Calculated properties

clean RuAl(110) slab, Si atom (bonded to 4 I, and to Al of the surface) of intact adsorbed SiI4, adsorbate coverage of 1.00 per nm² by r²SCAN+rVV10 (remark: at best metastable, as a reacted form is lower) -> minimum bond distance r$_{min}$(Si–I) 2.53 Å, maximum Si–I bond length 2.83 Å, adsorbate–surface Si–Al bond length 2.64 Å, height h above the top non-H atom of the adsorbate-free slab 2.7 Å